Simulation summary

Q: What does ωB97M-V/SMD//B3LYP-D4 give for the aqueous cleavage of the B-N bond of B(OH)2-NHBH2 (a cluster model of boron nitride) by HF with H3O⁺ (3 extra explicit H2O, [preassociated etchant] = 1 M, associative mechanism) (remark: this method missed its lab check; the change with temperature is unreliable)?
A: The overall free-energy barrier ΔG‡ (80 °C, largest climb from the reactants or any earlier minimum) is 69.6 kJ mol⁻¹ and the log10 k (Eyring, per bond, k in s⁻¹, 80 °C, 1 M preassociated etchant) is 2.6.

Task: estimate the ωB97M-V/SMD//B3LYP-D4 result for the aqueous cleavage of the Hf-N bond of Hf(NH2)3-NHHf(NH2)3 (a cluster model of a nitrogen-rich nitride of Hf) by H3PO4 (3 further explicit waters, etchant at 1 mol/L, a path on which the metal first binds the new group) (remark: this method missed its lab check; the change with temperature is unreliable; another path, with a much lower barrier, may be taken instead; the metal has fewer neighbors than in many solids, so may react far more easily than its film; the metal may hold too few waters; ωB97M-V's barriers on metals are below measured ones; forms with a further bridge, which can be much lower, were left out).
Answer: overall free-energy barrier ΔG‡ (80 °C, largest climb from the reactants or any earlier minimum) 76.9 kJ mol⁻¹, base-10 logarithm of the per-bond Eyring rate in s⁻¹ at 80 °C and an etchant concentration of 1 mol L⁻¹ 1.5, overall free-energy barrier ΔG‡ (160 °C, largest climb from the reactants or any earlier minimum) 77.0 kJ mol⁻¹ and base-10 logarithm of the per-bond Eyring rate in s⁻¹ at 160 °C and an etchant concentration of 1 mol L⁻¹ 3.7

Q: What does ωB97M-V/SMD//B3LYP-D4 give for the aqueous cleavage of the Si-Si bond of Si(BH3⁻)(SiH3)(OH)-SiH3 (a cluster model of silicon with boron) by HF (microsolvated by 3 additional H2O, c(etchant) = 1 mol/L, direct path without an adduct) (remark: this method missed its lab check; the change with temperature is unreliable)?
A: The overall free-energy barrier ΔG‡ (80 °C, largest climb from the reactants or any earlier minimum) is 107.8 kJ mol⁻¹ and the base-10 logarithm of the per-bond Eyring rate in s⁻¹ at 80 °C and an etchant concentration of 1 mol L⁻¹ is -3.1.

Task: estimate the ωB97M-V/SMD//B3LYP-D4 result for the aqueous cleavage of the Si-Si bond of SiH2(OH)-SiH2PH2 (a cluster model of phosphorus-doped silicon) by F⁻ (associative pathway, 3 additional explicit waters, etchant concentration 1 mol/L) (remark: this method missed its lab check; the change with temperature is unreliable).
Answer: overall free-energy barrier ΔG‡ (80 °C, largest climb from the reactants or any earlier minimum) 60.5 kJ mol⁻¹ and base-10 logarithm of the per-bond Eyring rate in s⁻¹ at 80 °C and an etchant concentration of 1 mol L⁻¹ 3.9

Task: estimate the ωB97M-V/SMD//B3LYP-D4 result for aqueous Si–Br bond cleavage in SiH3-Br by H2O with the assistance of HF (associative pathway, 3 additional explicit waters, etchant concentration 1 mol/L) (remark: this method missed its lab check; the change with temperature is unreliable; rough, as its top isn't a saddle).
Answer: free energy of activation ΔG_act (80 °C, max. rise from reactants or any prior minimum, even off-path) 41.9 kJ mol⁻¹ and base-10 logarithm of the per-bond Eyring rate in s⁻¹ at 80 °C and an etchant concentration of 1 mol L⁻¹ 6.7

Task: estimate the ωB97M-V/SMD//B3LYP-D4 result for the cleavage of the Sn–O bond in the tin-oxo resist model cluster Sn(CH3)(OH)2-OSn(OH)2CH3 by aqueous HBr (3 additional explicit water molecules, 1 M preassociated etchant, incoming ligand binds to the metal first) (remark: this method missed its lab check; the change with temperature is unreliable; rough, as its top isn't a saddle; the metal has fewer neighbors than in many solids, so may react far more easily than its film; the metal may hold too few waters; ωB97M-V's barriers on metals are below measured ones; forms with a further bridge, which can be much lower, were left out).
Answer: overall free-energy barrier ΔG‡ (80 °C, largest climb from the reactants or any earlier minimum) 44.6 kJ mol⁻¹ and log10 k (Eyring, per bond, k in s⁻¹, 80 °C, 1 M preassociated etchant) 6.3

Task: estimate the ωB97M-V/SMD//B3LYP-D4 result for Si–O bond cleavage in Si(OH)3-OSiH3 (a cluster model of SiO2) by HF2⁻ in aqueous solution (associative pathway, 3 additional explicit waters, etchant concentration 1 mol/L) (remark: this method missed its lab check; the change with temperature is unreliable).
Answer: overall free-energy barrier ΔG‡ (80 °C, largest climb from the reactants or any earlier minimum) 55.6 kJ mol⁻¹ and base-10 logarithm of the per-bond Eyring rate in s⁻¹ at 80 °C and an etchant concentration of 1 mol L⁻¹ 4.6

Task: estimate the ωB97M-V/SMD//B3LYP-D4 result for the wet-etch step in which aqueous F⁻ breaks the Nb-O bond of the Nb2O5 cluster model NbO(OH)2-ONbO(OH)2 (3 additional explicit waters, etchant concentration 1 mol/L, via initial coordination of the entering group to the metal) (remark: this method missed its lab check; the change with temperature is unreliable; the metal has fewer neighbors than in many solids, so may react far more easily than its film; the metal may hold too few waters; ωB97M-V's barriers on metals are below measured ones; forms with a further bridge, which can be much lower, were left out).
Answer: overall free-energy barrier ΔG‡ (80 °C, largest climb from the reactants or any earlier minimum) 53.7 kJ mol⁻¹ and base-10 logarithm of the per-bond Eyring rate in s⁻¹ at 80 °C and an etchant concentration of 1 mol L⁻¹ 4.9

Task: estimate the ωB97M-V/SMD//B3LYP-D4 result for the oxidation of the Si-Si linkage in Si(SiH3)2F-SiH3 (a molecular model of silicon) in aqueous media with H2O2 as the oxidant (3 additional explicit water molecules, 1 M etchant, stepwise oxidation) (remark: this method missed its lab check; the change with temperature is unreliable).
Answer: overall free-energy barrier ΔG‡ (80 °C, largest climb from the reactants or any earlier minimum) 84.4 kJ mol⁻¹ and base-10 logarithm of the per-bond Eyring rate in s⁻¹ at 80 °C and an etchant concentration of 1 mol L⁻¹ 0.4

Task: estimate the ωB97M-V/SMD//B3LYP-D4 result for the aqueous cleavage of the Si-N bond of Si(NH2)3-NHSiH3 (a cluster model of silicon nitride) by H2O2 (keeping its O-O bond) (associative pathway, 3 additional explicit waters, etchant concentration 1 mol/L) (remark: this method missed its lab check; the change with temperature is unreliable; ωB97M-V's Si-N barriers are far below those from measured etch rates).
Answer: overall free-energy barrier ΔG‡ (80 °C, largest climb from the reactants or any earlier minimum) 64.9 kJ mol⁻¹ and base-10 logarithm of the per-bond Eyring rate in s⁻¹ at 80 °C and an etchant concentration of 1 mol L⁻¹ 3.3

Task: estimate the ωB97M-V/SMD//B3LYP-D4 result for the aqueous cleavage of the Si-Si bond of SiH3-SiH3 (a cluster model of silicon) by water (helped by F⁻) (microsolvated by 3 additional H2O, c(etchant) = 1 mol/L, direct path without an adduct) (remark: this method missed its lab check; the change with temperature is unreliable; rough, as its top isn't a saddle).
Answer: overall free-energy barrier ΔG‡ (80 °C, largest climb from the reactants or any earlier minimum) 109.8 kJ mol⁻¹ and base-10 logarithm of the per-bond Eyring rate in s⁻¹ at 80 °C and an etchant concentration of 1 mol L⁻¹ -3.4

Task: estimate the ωB97M-V/SMD//B3LYP-D4 result for the H3PO4-assisted SiH(OH)2-NHSiH3 + H2O reaction (aqueous Si–N cleavage, silicon nitride cluster model) (associative pathway, 3 additional explicit waters, etchant concentration 1 mol/L) (remark: this method missed its lab check; the change with temperature is unreliable; ωB97M-V's Si-N barriers are far below those from measured etch rates).
Answer: overall free-energy barrier ΔG‡ (80 °C, largest climb from the reactants or any earlier minimum) 58.0 kJ mol⁻¹, base-10 logarithm of the per-bond Eyring rate in s⁻¹ at 80 °C and an etchant concentration of 1 mol L⁻¹ 4.3, overall free-energy barrier ΔG‡ (160 °C, largest climb from the reactants or any earlier minimum) 75.4 kJ mol⁻¹ and base-10 logarithm of the per-bond Eyring rate in s⁻¹ at 160 °C and an etchant concentration of 1 mol L⁻¹ 3.9

Q: What does ωB97M-V/SMD//B3LYP-D4 give for H3PO4-facilitated water attack on cluster-modeled SiO2 (Si(OSiH3)(OH)2-OSiH3) with Si-O bond rupture in an aqueous medium (associative pathway, 3 additional explicit waters, etchant concentration 1 mol/L) (remark: this method missed its lab check; the change with temperature is unreliable)?
A: The overall free-energy barrier ΔG‡ (80 °C, largest climb from the reactants or any earlier minimum) is 101.1 kJ mol⁻¹, the base-10 logarithm of the per-bond Eyring rate in s⁻¹ at 80 °C and an etchant concentration of 1 mol L⁻¹ is -2.1, the overall free-energy barrier ΔG‡ (160 °C, largest climb from the reactants or any earlier minimum) is 120.6 kJ mol⁻¹ and the base-10 logarithm of the per-bond Eyring rate in s⁻¹ at 160 °C and an etchant concentration of 1 mol L⁻¹ is -1.6.

Task: estimate the ωB97M-V/SMD//B3LYP-D4 result for the aqueous cleavage of the Ge-H bond of GeH(GeH3)2-H (a cluster model of germanium) by water (helped by H3PO4) (microsolvated by 3 additional H2O, c(etchant) = 1 mol/L, direct path without an adduct) (remark: this method missed its lab check; the change with temperature is unreliable; ωB97M-V's barriers for Ge and SiGe are far above those from measured etch rates).
Answer: overall free-energy barrier ΔG‡ (80 °C, largest climb from the reactants or any earlier minimum) 168.7 kJ mol⁻¹, base-10 logarithm of the per-bond Eyring rate in s⁻¹ at 80 °C and an etchant concentration of 1 mol L⁻¹ -12.1, overall free-energy barrier ΔG‡ (160 °C, largest climb from the reactants or any earlier minimum) 184.7 kJ mol⁻¹ and base-10 logarithm of the per-bond Eyring rate in s⁻¹ at 160 °C and an etchant concentration of 1 mol L⁻¹ -9.3

Q: What does ωB97M-V/SMD//B3LYP-D4 give for the aqueous cleavage of the Si-N bond of Si(OH)-NH at a corner of the cage Si4(NH)6, whose other corners bear H (a cluster model of silicon nitride) by HF with H3O⁺ (3 further explicit waters, etchant at 1 mol/L, its parts already together, direct path with no adduct) (remark: this method missed its lab check; the change with temperature is unreliable; ωB97M-V's Si-N barriers are far below those from measured etch rates)?
A: The overall free-energy barrier ΔG‡ (80 °C, largest climb from the reactants or any earlier minimum) is 11.3 kJ mol⁻¹ and the log10 k (Eyring, per bond, k in s⁻¹, 80 °C, 1 M preassociated etchant) is 11.2.

Task: estimate the ωB97M-V/SMD//B3LYP-D4 result for the wet-etch reaction in which HF in water breaks the Si-Si bond of silicon modeled as a Si(SiH3)3-SiH3 cluster (associative pathway, 3 additional explicit waters, etchant concentration 1 mol/L) (remark: this method missed its lab check; the change with temperature is unreliable).
Answer: overall free-energy barrier ΔG‡ (80 °C, largest climb from the reactants or any earlier minimum) 151.7 kJ mol⁻¹ and base-10 logarithm of the per-bond Eyring rate in s⁻¹ at 80 °C and an etchant concentration of 1 mol L⁻¹ -9.6